Computed values

Task: estimate the r²SCAN result for an O atom (bonded to 1 In, 2 Ga and 1 Zn; 3.80 Å from the defect) at interstitial H (charge +1; as a hydroxyl; nearest metals Ga at 2.4 Å, Ga at 2.5 Å, Ga at 2.5 Å, Zn at 2.6 Å and In at 3.1 Å) in amorphous oxide with a metal composition of In:Ga:Zn = 1:3:2 (remark: such values missed their lab check; a learned potential made the glass).
Answer: quadrupole coupling C_Q of ¹⁷O -2.47 MHz and field-gradient asymmetry η 0.60

Q: What does r²SCAN give for hexagonal dipalladium silicide (Pd$_2$Si) (space group P$\bar{6}$2m, #189) (Fe2P-type structure, in shear on (0001) along [-12-10], other stresses relaxed)?
A: The volume change (at 15.4% shear strain) is 3.1 %, the volume change (at 17.5% shear strain) is 3.8 % and the volume change (at 21% shear strain) is 5.0 %.

Q: What does HISS give for a Si dangling bond (backed by two Si and one O) with added H near the interface of SiO2 on Si(001) under 1.5% biaxial tension (0.8 Å into the Si from interface 2) (remark: one site in one model; a lower structure may be missing; the same calculation in HSE06 missed its lab check)?
A: The passivation reaction energy (negative if exothermic) exchanging atoms with H2 molecules (Fermi level at mid-gap of Si) is -1.17 eV.

Q: What does rev-vdW-DF2 give for the band of the antisymmetric Sn-H stretch of SnH3 bonded to Si (2 modes per cell) at the reacting site after the step SnH4(g) → SnH3* + H* (at an adatom and the nearest rest atom (bare Si and bare Si)) on bare Si(111)-2×2 with adatoms (1.5 nm² cell) (remark: not checked against measurements; the product may have lower forms)?
A: The infrared intensity (per cell, field normal to the surface) is 0.1 km/mol.

Q: What does r2SCAN+rVV10 give for the reaction SiH4 → SiH3* + H* (dissociative adsorption) on clean (110) surface of Cu (1.08 nm² cell) (remark: not checked against measurements)?
A: The adsorption energy before reaction (negative if bound) is -1.00 eV, the reaction energy (from the separated reactants to the product) is -1.18 eV and the reaction energy (from the separated reactants to the product, at the best site found) is -1.68 eV.

Q: What does PBEsol at r2SCAN's lattice give for Si on Hf's site next to W on Hf's site in monoclinic HfO2 (space group P21/c) (charge 0, C1 symmetry, local vibrational mode: the highest of 2, mainly a stretch of O-Si) (remark: its lab check passed, but had no case like this)?
A: The harmonic wavenumber is 897 cm-1.

Task: estimate the r2SCAN ΔSCF result for the Vac$_{\mathrm{N}}$–Si$_{\mathrm{B}}$ pair in h-boron nitride (space group P6$_3$/mmc, #194) (at the measured lattice, charge +2, atom: N with 2 B at 1.43 to 1.46 Å and 1 Si at 1.70 Å, 1.7 Å from the defect) (remark: such values missed their lab check).
Answer: core-level N 1s binding-energy shift (relative to the perfect crystal) 1.65 eV, initial-state part of the N 1s shift (relative to the perfect crystal) 1.83 eV and final-state (screening) part of the N 1s shift (relative to the perfect crystal) -0.18 eV

Task: estimate the rev-vdW-DF2//r2SCAN+rVV10 result for Ti(NMe2)4 adsorbed on fluorinated bixbyite In2O3(111), with 3.4 bridging F per nm² (coverage 0.56 per nm², intact) (remark: not checked against measurements; a bond of the surface opens).
Answer: adsorption energy (negative if bound) -2.05 eV

Task: estimate the HSE result for the Al$_{\mathrm{Si}}$–Al$_{\mathrm{Si}}$ pair in zinc-blende carborundum (3C polytype, charge -1, spin 1/2, about C2v symmetry, nucleus: Si with 4 C at 1.85 to 1.89 Å, 3.57 Å from the atom with the most spin, mean of 4 alike) (remark: the isotropic part lacks core polarization).
Answer: isotropic ²⁹Si hyperfine coupling a 7.85 MHz and axial ²⁹Si hyperfine coupling b (A∥ = a + 2b) -0.19 MHz

Task: estimate the r2SCAN ΔSCF on r2SCAN+rVV10 geometries result for an N atom (in H3N2; bonded to H and N, and to Ge of the surface) of the adsorbed product of the step N2H4 → NHNH2* + H* (N2H4 dissociates at a bond to H) on bare Ge(100) slab with p(2×2) dimer buckling (coverage 0.78 per nm²) (remark: not checked against measurements; the product may have lower forms).
Answer: core-level N 1s binding-energy shift (relative to N bonded to 2 H and N in gaseous N2H4) -1.87 eV, initial-state part of the N 1s shift (relative to N bonded to 2 H and N in gaseous N2H4) 1.45 eV and final-state (screening) part of the N 1s shift (relative to N bonded to 2 H and N in gaseous N2H4) -3.32 eV

Q: What does harmonic transition-state theory on rev-vdW-DF2 give for the reaction acac* → CH3C(O)CHC(CH2)O* + H* on Al/Cu-terminated θ-CuAl2(101) (acac: acetylacetonate) (remark: this method missed its lab check on barriers)?
A: The log10 of the forward rate constant in s⁻¹ (200 °C) is 2.7, the log10 of the forward rate constant in s⁻¹ (300 °C) is 4.3, the log10 of the forward rate constant in s⁻¹ (400 °C) is 5.5 and the log10 of the backward rate constant in s⁻¹ (300 °C, per site at unit coverages) is 5.8.

Q: What does r²SCAN give for a Zn atom (bonded to 4 O; 3.09 Å from the defect) at interstitial H (charge -1; as a hydroxyl; nearest metals Zn at 2.3 Å, Zn at 2.4 Å, Zn at 2.6 Å, Ga at 2.6 Å and Zn at 2.6 Å) in amorphous Ga-Zn oxide (Ga:Zn = 1:5) (remark: not checked against measurements; a learned potential made the glass; metals trap two of the electrons, and in HSE06 such forms are almost never as stable as charge +1; includes a lasting rearrangement of the glass; without the cell's charged background, about 0.2 eV higher per unit of positive charge; with the core hole its sign may differ)?
A: The initial-state Zn 1s binding-energy shift (relative to its element's mean in the defect-free film) is -0.10 eV and the initial-state Zn 1s binding-energy shift (relative to the same atom without the defect) is -0.08 eV.

Q: What does r2SCAN ΔSCF on r2SCAN+rVV10 geometries give for a Zr atom (in C6H18N3Zr; bonded to 3 N, and to F and O of the surface) of reacted Zr(NMe2)4 (split into C6H18FN3Zr (with F from the slab, on O and Si) and C2H6N (on Si)) on α-cristobalite SiO$_2$(101) at a surface fluorine coverage of 4.9 nm⁻² (coverage 0.61 per nm²) (remark: its lab check passed, but had no case like this; its calibration, in a metal, may not carry over; other products may be lower; less sure for a transition metal in a compound)?
A: The core-level Zr 3d5/2 binding energy (from the vacuum level of the adsorbate-free surface, calibrated to one measured line) is 187.51 eV.

Task: estimate the r2SCAN+rVV10 result for Hf$_{0.5}$Zr$_{0.5}$O$_2$:Sn (Pca2₁, Sn on 6.25% of cation sites) (clamped to the polar phase's (111) plane at -2% biaxial strain, in its own lowest orientation, one quasi-random Hf15Zr15Sn2O64 cell) (remark: not checked against measurements).
Answer: shortest edge of the pseudocubic cell 5.008 Å, middle edge of the pseudocubic cell 5.022 Å and longest edge of the pseudocubic cell 5.206 Å

Q: What does RPBE on rescaled r2SCAN geometries give for a freestanding nanowire (growth direction [001], diameter 0.44 nm) of tetragonal HfAl$_3$ (space group I4/mmm, #139) (D022 structure, 8 atoms per repeat, as Al6Hf2) (remark: not checked against measurements; partly reconstructed from the ideal cut)?
A: The excess energy over the bulk crystal (0 K) is 1.658 eV/atom and the excess energy per nominal surface area (0 K) is 1.68 J/m².

Q: What does HSE give for Zr on Al's site next to interstitial H in α-Al2O3 (space group R-3c) (charge -1, spin 1/2, about C1 symmetry, nucleus: Al with 6 O at 1.83 to 1.98 Å, 3.66 Å from the atom with the most spin) (remark: the isotropic part lacks core polarization)?
A: The isotropic ²⁷Al hyperfine coupling a is 9.86 MHz and the axial ²⁷Al hyperfine coupling b (A∥ = a + 2b) is 0.62 MHz.